First-principles data

[RPBE] vacancy-mediated diffusion of substitutional Pt paired with a vacancy on the Ni sublattice along the Σ3 (111)[1-10] symmetric tilt boundary of CsCl-type NiAl (remark: not checked against measurements): segregation energy referenced to the identical defect in bulk NiAl (negative values favor segregation) = -0.40 eV